Simulation summary

Compound; Space group; Case; Method; Remark; Result
InNiRhMg; F-43m; -; DFT-PBEsol; -; formation energy from the elements -0.35 eV atom⁻¹
TlGeVCl6; P312; -; GAM; -; maximum spin magnetic moment on a single atom 2.143 Bohr magnetons
Sn2InAg7Au2; Amm2; neutral vacant Ag site (next to 8 Ag and 4 Au), cell size N_atoms = 36; vdW-DF; doubtful; electronic DOS in a window of about ±0.4 eV centered on the Fermi energy 0.291 states/eV per atom
GaAl3Ni4Mn4Nb4; P-43m; -; DFT-r2SCAN; -; formation energy from the elements -0.20 eV atom⁻¹